Computed values

hybrid DFT (HSE06) predicts that a substitutional lead impurity at the zirconium site (Pb<sub>Zr</sub>) in monoclinic ZrO<sub>2</sub> (charge -1, spin 1/2, about C1 symmetry, nucleus: O with 2 Zr at 1.99 to 2.10 Å and 1 Pb at 2.17 Å, 2.17 Å from the atom with the most spin) (remark: this charge is never the stable one) has a p contribution to the site's PAW-sphere spin magnetisation of 0.084 electrons.

hybrid DFT (HSE06) gives a complex of a gallium vacancy and a substitutional indium impurity at the gallium site (V<sub>Ga</sub>–In<sub>Ga</sub>) in beta-Ga<sub>2</sub>O<sub>3</sub> (charge -1, spin 1, on the Ga site with 4 O at a mean 1.84 Å and the Ga site with 6 O at a mean 2.00 Å, about Cs symmetry, nucleus: O with 4 Ga at 1.87 to 2.09 Å, 2.74 Å from the atom with the most spin, mean of 2 alike) a p contribution to the site's PAW-sphere spin magnetisation of 0.021 electrons.